Calculated properties

crystal & space group & functional & remark & InAl3N4–ScAl3N4 mixing energy (P3m1 endmembers as reference) [meV atom⁻¹] \\
\hline
ScInAl6N8 & Cm & HSE03 & doubtful: it includes the strain energy of another functional's geometry & -6.952 \\